[GGA-PBE] C₃Si₂Sn [Imm2], nitrogen-on-carbon substitution (NC) (4-fold site), 1/15 substitution: unit cell dimension a = 3.217 Å, cell length b = 9.732 Å, lattice parameter c = 4.642 Å, mean dopant–neighbour distance over the 2 closest atoms = 1.842 Å, atomic volume change ΔΩ/Ω0 = -0.630 %
[GGA-PBEsol] Ge₂Ni₃ [P-6m2]: unit cell dimension a = 3.871 Å, lattice parameter c = 4.869 Å, volumetric mass density = 8.446 g/cm³, average nearest-neighbor distance = 2.336 Å, minimum interatomic distance = 2.235 Å